| Crystal | Case | Method | Remark | Exit angle of the reflected Ar (from the normal) [degrees] | Scattering angle of the reflected Ar (from its incident direction) [degrees] | Exit angle of the HF ejected from the front (from the normal) [degrees] | Exit angle of the H2O ejected from the front (from the normal) [degrees] |
|---|---|---|---|---|---|---|---|
| hydroxylated monoclinic HfO2(001), with 7.6 bridging OH per nm², after adding 7.6 HF per nm² | one impact of a neutral 25 eV Ar atom, incident along the normal, aimed at a point 0.1 Å from the highest Hf atom, on a line that passes 0.70 Å from F at the top and 1.99 Å from H at the top, slab at 0 K | r2SCAN molecular dynamics | not checked against measurements; one trajectory, not a mean | 17 | 163 | 36 | 11 |